{"compound": "AgSi2BO6", "space_group": "C2/c", "system": "at 300 K", "method": "r²SCAN", "phonon frequency at 50% of cumulative κ_lat (grain size 100 nm) [1/cm]": 196, "phonon frequency at 90% of cumulative κ_lat (grain size 100 nm) [1/cm]": 447}
{"compound": "BeP2", "space_group": "P21/c", "method": "r²SCAN", "vibrational free energy at 50 K [meV/atom]": 74, "vibrational free energy at 100 K [meV/atom]": 73, "vibrational free energy at 200 K [meV/atom]": 67, "vibrational free energy at 298 K [meV/atom]": 54, "vibrational free energy at 600 K [meV/atom]": -19, "vibrational free energy at 1000 K [meV/atom]": -171}
{"compound": "monoclinic K1.5Na0.5CrO4", "method": "r²SCAN", "average on-site force constant of K [N/m]": 38, "average on-site force constant of Na [N/m]": 58, "average on-site force constant of Cr [N/m]": 1024, "average on-site force constant of O [N/m]": 261}
{"compound": "BiRuO4", "space_group": "Pc", "system": "at 300 K", "method": "r²SCAN", "median phonon group velocity (heat-carrying modes, κ_max direction) [km s⁻¹]": 1.8, "τ_median of heat carriers along the axis of largest κ [ps]": 3.8}
{"compound": "BaAlSiH", "space_group": "P3m1, No. 156", "method": "r²SCAN + spin-orbit coupling", "remark": "The undoped crystal's own electrons and holes change the coefficient by 10 μV/K or more up to 10¹⁹ per cm³ at 900 K, and the second set's often at heavier doping and lower temperature too. Those values hang on the gap, and on giving electrons and holes the same relaxation time. r2SCAN usually makes a gap too narrow. HSE06 gives these bands a gap of 1.18 eV", "thermopower of the undoped material at 600 K assuming DOS-proportional scattering [uV/K]": -252, "thermopower of the undoped material at 900 K assuming DOS-proportional scattering [uV/K]": -306}
{"compound": "La3CuSiSe7", "space_group": "P63, No. 173", "method": "r²SCAN", "powder d_eff [pm/V]": 5.23, "maximum SHG coefficient d for parallel pump and harmonic polarizations [pm/V]": 6.09, "Miller coefficient [pm/V]": 0.018}
{"compound": "HoNiC2", "space_group": "Amm2, No. 38", "method": "r²SCAN", "orientation-averaged linear expansion coefficient α(300 K) [ppm/°C]": 7.8, "mean coefficient of linear thermal expansion from 300 to 1000 K [ppm/°C]": 8.9, "α_L (full QHA, 300 K) [ppm/°C]": 8.0, "Grüneisen parameter γ at 300 K": 1.40, "thermal pressure coefficient at 300 K [MPa/K]": 3.7, "ΔV_ZP/V_static [% of volume]": 0.64}
{"compound": "Cu2InAlTe4", "space_group": "I-4", "method": "r²SCAN + spin-orbit coupling", "remark": "The undoped crystal's own electrons and holes change the coefficient by 10 μV/K or more up to 10¹⁸ per cm³ at 900 K, and the second set's often at heavier doping and lower temperature too. Those values hang on the gap, and on giving electrons and holes the same relaxation time. r2SCAN usually makes a gap too narrow. HSE06 gives these bands a gap of 1.34 eV", "Seebeck coefficient along a at zero doping and T = 600 K [uV/K]": -337, "Seebeck coefficient along a at zero doping and T = 900 K [uV/K]": -209, "thermoelectric power of the undoped crystal parallel to the c axis at 600 K [uV/K]": -179, "thermoelectric power of the undoped crystal parallel to the c axis at 900 K [uV/K]": -36}
{"compound": "BaAl4O7", "space_group": "Pmn21, No. 31", "system": "evaluated at temperature T = 600 K", "method": "r²SCAN", "percentage ratio of third-order to harmonic forces under classical thermal sampling": 21, "percent 4-phonon contribution to τ⁻¹ of heat-carrying phonons": 18, "wave-like tunneling share of κ_L in percent": 39}
{"compound": "Ba3CaRu2O9", "space_group": "P-3m1, No. 164", "system": "evaluated at temperature T = 300 K", "method": "r²SCAN", "percentage ratio of third-order to harmonic forces under classical thermal sampling": 15, "percent 4-phonon contribution to τ⁻¹ of heat-carrying phonons": 9, "wave-like tunneling share of κ_L in percent": 8}
{"compound": "neodymium(III) telluride", "space_group": "Pnma, No. 62", "method": "r²SCAN+rVV10", "rms atomic displacement of neodymium per Cartesian direction at 298 K [Å]": 0.094, "rms atomic displacement of tellurium per Cartesian direction at 298 K [Å]": 0.095}
{"compound": "LaZnSbO", "space_group": "P4/nmm", "method": "HSE06 + spin-orbit coupling", "σ/τ (undoped, 300 K) [×10¹⁸ per Ω m s]": 0.0011, "σ/τ (undoped, 600 K) [×10¹⁸ per Ω m s]": 0.11, "σ/τ (undoped, 900 K) [×10¹⁸ per Ω m s]": 0.68}
{"compound": "BaSrInNbO6", "space_group": "F-43m", "method": "r²SCAN", "powder d_eff [pm/V]": 0.28, "maximum SHG coefficient d for parallel pump and harmonic polarizations [pm/V]": 0.38, "index of refraction (n)": 2.095, "Miller coefficient [pm/V]": 0.007}
{"compound": "CaSn(AsO4)2", "space_group": "C2/m, No. 12", "method": "r²SCAN", "remark": "has imaginary modes; without LO-TO splitting", "highest Γ-point phonon frequency [1/cm]": 946}
{"compound": "NiAsF", "space_group": "P21, No. 4", "method": "r²SCAN and PBEsol+U", "high-frequency dielectric constant ε_∞": 28.4, "ε_ion": 6.31, "index of refraction (n)": 5.32, "birefringence magnitude": 3.933, "reflectance R (hν < E_g)": 0.468, "α_e [Å³ per formula unit]": 9.26}
{"compound": "α′-Ag3In", "space_group": "Pm-3m, No. 221", "method": "r²SCAN", "superconducting critical temperature T_c at μ* = 0.10 [K]": 0.18, "superconducting critical temperature T_c at μ* = 0.16 [K]": 0.00}
{"compound": "Ca3Ru2O7", "space_group": "Cmc21", "method": "r²SCAN", "rms atomic displacement of calcium per Cartesian direction at 0 K [Å]": 0.048, "rms atomic displacement of ruthenium per Cartesian direction at 0 K [Å]": 0.030, "rms atomic displacement of oxygen per Cartesian direction at 0 K [Å]": 0.058}
{"compound": "CoRh2TiO6", "space_group": "R3, No. 146", "method": "HSE06", "high-frequency dielectric constant ε_∞": 7.02, "index of refraction (n)": 2.65, "birefringence magnitude": 0.002, "reflectance R (hν < E_g)": 0.204, "α_e [Å³ per formula unit]": 16.6}
{"compound": "PdSiF6", "space_group": "R-3", "system": "at 600 K", "method": "r²SCAN", "a-axis phonon thermal conductivity κ_ph [W m-1 K-1]": 3.5, "lattice thermal conductivity κ_l in the b direction [W m-1 K-1]": 3.5, "κ_lat (c axis) [W m-1 K-1]": 4.3}
{"compound": "Ba2HfTe2S2", "space_group": "I4/mmm", "system": "at 300 K", "method": "r²SCAN+rVV10", "median group velocity of heat-carrying phonons along the direction of lowest thermal conductivity [km s⁻¹]": 1.6, "median lifetime of heat-carrying phonons along the direction of lowest thermal conductivity [ps]": 23}
{"compound": "alpha-Ni2P2O7", "space_group": "P21/c", "method": "r²SCAN+U", "remark": "without LO-TO splitting", "highest Γ-point phonon frequency [1/cm]": 1231}
{"compound": "Sr4SnSe5", "space_group": "I4", "system": "at 300 K", "method": "r²SCAN+rVV10", "grain-interior phonon thermal conductivity parallel to a at 100 nm grain size [W m-1 K-1]": 2.2, "lattice contribution to the thermal conductivity along b within one grain of size 100 nm [W m-1 K-1]": 2.2, "c-axis lattice thermal conductivity of a single 100 nm grain [W m-1 K-1]": 2.3}
{"compound": "TbGa3", "space_group": "P63/mmc, No. 194", "method": "r²SCAN", "u_rms,∥c(Tb, 298 K) [Å]": 0.085, "u_rms of Tb perpendicular to c at 298 K [Å]": 0.081, "u_rms,∥c(Ga, 298 K) [Å]": 0.084, "u_rms of Ga perpendicular to c at 298 K [Å]": 0.094}
{"compound": "NiWO4", "space_group": "P2/c", "method": "r²SCAN+U", "rms displacement of Ni along the a axis at 298 K [Å]": 0.068, "b-axis RMS displacement of Ni at 298 K [Å]": 0.069, "u_rms,∥c(Ni, 298 K) [Å]": 0.064, "rms displacement of W along the a axis at 298 K [Å]": 0.062, "b-axis RMS displacement of W at 298 K [Å]": 0.055, "u_rms,∥c(W, 298 K) [Å]": 0.051}